When Sr4Zn (space group I4/m) is calculated with vdW-DF-cx, the density of electronic states g(E) within roughly 0.2 eV on either side of the Fermi level is 1.013 states/eV per atom.
When Ni2AuZn (space group I-4m2) is calculated with BLYP, the density of electronic states g(E) within roughly 0.2 eV on either side of the Fermi level is 0.969 states/eV per atom and the avg. Fermi velocity v_F is 2.601 10⁵ m/s.
When BaPt4B4 (space group I4/m) is calculated with mBEEF, the density of electronic states g(E) within roughly 0.2 eV on either side of the Fermi level is 0.194 states/eV per atom.
When a (100) film of Ru4Ir4Co (about 8 Å thick (on the ordered crystal's own axes), with Cu for the outermost Ir) is calculated with LDA, the density of electronic states g(E) within roughly 0.2 eV on either side of the Fermi level is 1.285 states/eV per atom, the DOS spin polarization near E_F is -12.32 % and the largest local magnetic moment (spin contribution) is 0.887 μ_B.